We ran rev-vdW-DF2 on CH3CH2C adsorbed on Ru(10-11) and found that its nearest surface Ru distance from adsorbate C is 2.12 angstrom, its longest C–C bond in the adsorbed species is 1.53 angstrom and its longest C-H bond length in the adsorbate is 1.11 angstrom.